Computed values

At the DFT-PBEsol level, a (0001) film of Ir2In3 (about 11 Å thick, with Zn for the outermost In) shows a work function of 4.39 eV.
At the DFT-r2SCAN level, a (101) slab of Ti₅GeSb₂ (#140) (6.9 Å slab) shows a work function of 3.82 eV.
At the DFT-HSE06 level, a (10-10) slab of MoWC (#164) (7.9 Å slab) shows a work function of 3.80 eV.
According to DFT (LDA), the (100) surface of YTi2Co2 (I4/mmm) (12.3 Å film) has a work function of 3.31 eV.
At the DFT-r2SCAN level, a (100) slab of Ni₂ScB₂C (#139) (6.7 Å slab) shows a work function of 4.38 eV.
At the DFT-PBEsol level, a (010) slab of AgPdSr₂ (#11) (4.6 Å slab) shows a work function of 2.82 eV.
According to DFT-PBEsol, a (110) slab of ZnCaBa (#107) (13.6 Å slab) has a work function of 2.68 eV.
According to DFT-PBEsol, the (10-10) surface of NaRhS2 (P-3m1) (9.3 Å film) has a work function of 4.68 eV.
At the DFT-PBEsol level, a (010) slab of CoRu₂Sc₃ (#65) (13.3 Å slab) shows a work function of 4.25 eV.
At the DFT-PBEsol level, a (100) slab of InNi₃ (#139) (3.8 Å slab) shows a work function of 4.57 eV.
At the DFT-HSE06 level, a (101) slab of CuNiZr₄ (#124) (4.0 Å slab) shows a work function of 3.52 eV.
According to DFT-HSE06, a (101) slab of La₂BaO₂ (#139) (8.1 Å slab) (remark: doubtful: this k-mesh is coarse for a metal) has a work function of 2.15 eV.
At the DFT (LDA) level, the (110) surface of MnPt2Al (P4/mmm) (16.1 Å film) (remark: not the ground state) shows a work function of 4.96 eV.
According to DFT-r2SCAN, a (101) slab of rutile-type IrO₂ (7.7 Å slab) has a work function of 5.28 eV.
At the DFT-PBEsol level, a (10-10) slab of GaInPt₄Y₂ (#164) (7.7 Å slab) shows a work function of 3.92 eV.
At the r2SCAN+D3(BJ) level, a (010) slab of Zn₂Ca₃Ge₄ (#12) (4.2 Å slab) shows a work function of 3.22 eV.